Simulation summary

PBEsol run on Si: silicon with 3 O added and 1 Si removed, structure 4a8bca finished: energy from the start = 0.38 eV